We ran LDA on a sheet of Sb2SeTe2 (two layers, parallel, Se over a deeper Te) and found that its theoretical lowest direct band-gap energy E$_{dir}$ is 0.371 eV.
We ran LDA on PdPtAu2 [P-6m2] (2 + 2 superlattice) and found that its atomic volume is 15.6 Å³/atom.
When a sheet of Al2SeS (two layers, turned 180°, Se over S) is calculated with PBE+D3(BJ), the unit-cell edge length a is 3.636 Å, the mean nearest-neighbour distance is 2.385 Å, the thickness t measured between outermost atomic centres is 13.41 Å and the spacing d between monolayer centers in the bilayer is 8.579 Å.
When a free-standing 2D crystal of BiSbSe$_{3}$ (180°-twisted bilayer, Se-on-Bi stacking) is calculated with HSE06 (remark: doubtful), the ionization potential (IP) is 5.68 eV.